Simulation summary

compound & symmetry & theory & result \\
\hline
ThU$_{4}$O$_{10}$ & C2, #5 & r2SCAN+U shifted to the HSE06 gap & n (E ∥ c, λ = 589 nm) 2.28; refractive index along the b axis at 589 nm 2.30; refractive index at 589 nm normal to the bc plane 2.34 \\
Na$_{3}$Sr$_{2}$UO$_{6}$ & C2/m, #12 & r2SCAN+U shifted to the HSE06 gap & refractive index n for 589 nm light polarised normal to (001) 1.78; refractive index along the a axis at 589 nm 1.85; refractive index along the b axis at 589 nm 1.85 \\